ScTiRuRh (P4mm, no. 99) by r²SCAN -> absorption of a small sphere in water (400 to 700 nm) 11 μm²/μm³, absorption of a small sphere in water (700 to 1350 nm) 4.6 μm²/μm³
NiZrSnSe3 (Cmcm, no. 63) by r²SCAN+rVV10 -> absorption of a small sphere in water (400 to 700 nm) 13 μm²/μm³, absorption of a small sphere in water (700 to 1350 nm) 2.0 μm²/μm³
La2NiGeN (P21/m) by r²SCAN -> absorption of a small sphere in water (400 to 700 nm) 17 μm²/μm³, absorption of a small sphere in water (700 to 1350 nm) 8.3 μm²/μm³
LaPd4Cu2 (I4/mmm, no. 139) by r²SCAN -> absorption of a small sphere in water (400 to 700 nm) 16 μm²/μm³, absorption of a small sphere in water (700 to 1350 nm) 5.5 μm²/μm³
Fe2NbIn (P4/mmm, no. 123) by r²SCAN -> absorption of a small sphere in water (400 to 700 nm) 12 μm²/μm³, absorption of a small sphere in water (700 to 1350 nm) 3.5 μm²/μm³
Nb4MoIr5 (P4/mmm, no. 123) by r²SCAN -> absorption of a small sphere in water (400 to 700 nm) 8.2 μm²/μm³, absorption of a small sphere in water (700 to 1350 nm) 5.7 μm²/μm³
Sc2MgIr4Al (P4/mmm, no. 123) by r²SCAN -> absorption of a small sphere in water (400 to 700 nm) 19 μm²/μm³, absorption of a small sphere in water (700 to 1350 nm) 5.0 μm²/μm³
ErCu4Cd (F-43m, no. 216) by r²SCAN -> absorption of a small sphere in water (400 to 700 nm) 18 μm²/μm³, absorption of a small sphere in water (700 to 1350 nm) 4.8 μm²/μm³